1. the reaction Ru(acac)3* → Ru(CH3C(O)CHC(CH2)O)(acac)2* + H* on Ru(0001) precovered with 7.5 H per nm², 1.59 nm² cell, acac: acetylacetonate: harmonic transition-state theory on r²SCAN+rVV10//rev-vdW-DF2 (remark: the same calculation in rev-vdW-DF2 missed its lab check on clean surfaces' barriers; may be too fast, as any rise to the separated fragments isn't counted) log10 of the forward rate constant in s⁻¹ at 200 °C 13.0, log10 of the forward rate constant in s⁻¹ at 300 °C 13.1, log10 of the forward rate constant in s⁻¹ at 400 °C 13.1